| crystal | method | remark | work function of the parted electrode [eV] |
|---|---|---|---|
| Mg/a-HfO2 | r²SCAN | a learned potential made the glass | 3.58 |